With r²SCAN, we obtain for IrSi (Pm-3m) a near-Fermi-level density of states (DOS, window half-width ≈ 0.2 eV) of 1.063 states/eV per atom and an average band velocity magnitude at E$_{F}$ of 3.483 10⁵ m/s.

With GGA-PBEsol, we obtain for O$_{4}$SiSn (P6$_{3}$) a hole effective mass (harmonic mean over directions) of 2.961 m_0.

With GGA-PBE, we obtain for wurtzite aluminum nitride (P6$_{3}$mc) (-1% [0001] uniaxial strain) an effective mass of electrons of 0.30 m_0.

With GGA-PBE, we obtain for a sheet of WTe$_{2}$ (tungsten telluride) (in-plane uniaxial ε = -0.8%, ⊥ shortest lattice translation) a strain-induced change in total energy of 0.646 meV/atom and a uniaxial stress (tension positive) of -0.701 N/m.

Calculations on MgO$_{2}$Zn (R$\bar{3}$m) (ε$_{biax}$ = +2.4% in the (0001) plane) with GGA-PBEsol yield a unit cell dimension a of 3.079 Å, a c-axis lattice parameter of 14.40 Å, a ρ$_{calc}$ of 5.126 g/cm³, a mean nearest-neighbour distance of 2.137 Å, a shortest center-to-vertex distance in the Zn coordination polyhedron of 2.161 Å and a distance from Zn to its farthest first-shell neighbor of 2.161 Å.

With LDA, we obtain for GaAlNAs (P3m1) a near-Fermi-level density of states (DOS, window half-width ≈ 0.2 eV) of 0.139 states/eV per atom.

With PET-OMAD-S+D3(BJ) (machine-learned potential), we obtain for SnSSe (Cm) (+2.4% biaxial strain in the (100) plane) an atomic volume of 22.8 Å³/atom.

With GGA-PBE, we obtain for cubic perovskite barium ruthenate a near-Fermi-level density of states (DOS, window half-width ≈ 0.2 eV) of 0.459 states/eV per atom, a spin polarization near E$_{F}$ of -5.13 % and a highest spin magnetic moment among all atomic sites of 1.096 Bohr magnetons.